DFT results

Crystal & Space group & Theory & Mean first-shell distance ⟨R⟩ for the Pt site [Å] \\
\hline
Pt₅CoCu₄Bi₂ & Cm & PBEsol & 2.763 \\
FeCoPd₄Pt₁₀ & C2/m & PBEsol & 2.709 \\
Pt₅S₅O₃ & Cm & r²SCAN & 2.304 \\